crystal, functional, specific interfacial energy [J m-2]
Ag3In on ZnO(000-1), r2SCAN, 0.84
TiRu contact to aluminum arsenide (110), r2SCAN, 1.41
titanium carbide contact to 4H-SiC(0001̄), r2SCAN, 1.30
ErBi on SiGe(001), r2SCAN, 0.68